DFT results

DFT (r2SCAN) predicts that VNb₂CsO₈ (space group P3̄) has a largest atomic spin magnetic moment of 0.000 μ_B.
DFT-PBEsol gives a two-dimensional (2D) nanosheet of chromium germanium telluride (CrGeTe₃) (+1.2% biaxial strain in its plane) a largest atomic spin magnetic moment of 3.007 μ_B, an E_strain of 2.532 meV/atom and a mean normal membrane stress (tension positive) of 0.880 N/m.
DFT (r2SCAN) gives LaSVO6 (space group C2/c) a largest atomic spin magnetic moment of 1.780 μ_B.
DFT-PBE predicts that Au₄V₆K (space group Fddd) has a largest atomic spin magnetic moment of 0.000 μ_B.
DFT-PBE gives InMn₂NaTe₄ (space group I4̄2m) (+4.5% uniaxial strain along [110], other dimensions held) a largest atomic spin magnetic moment of 4.178 μ_B, an E_strain of 8.929 meV/atom and a uniaxial stress (tension positive) of 1.856 GPa.
DFT-PBE gives TiGdO₂S (space group P4/mmm) a largest atomic spin magnetic moment of 6.588 μ_B.
PBE+U gives Cr₄B₆O₁₅ (space group P1) a largest atomic spin magnetic moment of 2.920 μ_B.
DFT-PBEsol predicts that TlFeCo₂ (space group Fm3̄m) (on the lattice of Co2FeAl) has a largest atomic spin magnetic moment of 2.678 μ_B.
DFT-PBE gives a two-dimensional (2D) nanosheet of cobalt chloride (CoCl₂) (-0.75% uniaxial strain along a shortest lattice vector) a largest atomic spin magnetic moment of 2.499 μ_B.
hybrid DFT (HSE06) gives ordered MnSe₀.₅Te₀.₅ (space group P2/m) (-3% uniaxial strain along [001]) a largest atomic spin magnetic moment of 4.465 μ_B.
DFT-PBE predicts that Cr₂₂WC₆ (space group Fm3̄m) has a largest atomic spin magnetic moment of 0.000 μ_B.
AM05 gives CuFePt2F12 (space group P-1) (-0.75% uniaxial strain along [100]) a largest atomic spin magnetic moment of 3.903 μ_B.
DFT (r2SCAN) gives Cr₄HfPb₅O₁₅ (space group Cmm2) a largest atomic spin magnetic moment of 2.800 μ_B.
DFT-PBE predicts that La2Mn2RhSi5 (space group Ibam) has a largest atomic spin magnetic moment of 2.190 μ_B.
HSE03 predicts that NbMo₂TiO₈ (space group C2/m) (remark: not the ground state) has a largest atomic spin magnetic moment of 1.122 μ_B.
PBE+U predicts that Eu2Cd6Zn11 (space group R-3m) has a largest atomic spin magnetic moment of 6.740 μ_B.